| Formula | Case | Theory | Remark | E_f(EF,electrode) relative to molecular N2 [eV] |
|---|---|---|---|---|
| interstitial N in a heterostructure of monoclinic HfO2(010) between TiN(001) electrodes carrying 7.5 extra O per square nanometre | in the electrode's outer plane at interface 1, 9.4×10¹³ per cm² | GGA-PBEsol | one site in one model; not checked against measurements | 0.59 |